DFT results

## Co2Ni2GeSi3 (Fmm2), (110) surface, 6.6 Å film
r2SCAN results
D(E) averaged from about 0.2 eV below to about 0.2 eV above EF: 0.482 states/eV per atom
degree of spin polarisation around EF: -19.66 %
maximum local spin moment: 0.868 Bohr magnetons

## Co4NiCu (R3, no. 146)
HSE06 results
remark: doubtful: the cells may be in different spin or electronic states, so their differences needn't come from the stated change
D(E) averaged from about 0.4 eV below to about 0.4 eV above EF: 0.320 states/eV per atom
degree of spin polarisation around EF: -31.57 %
maximum local spin moment: 2.111 Bohr magnetons

## MgScNi4 (F-43m)
PBEsol+DMFT results
largest paramagnetic-state d-shell local moment at long times: 0.097 Bohr magnetons
largest equal-time local magnetic moment of any d shell: 0.988 Bohr magnetons

## In4N2PAs (P-42m), neutral P vacancy, 32-atom cell, from the pure elements
PET-OMAD-S+D3(BJ) (machine-learned potential) results
E_form: 0.21 eV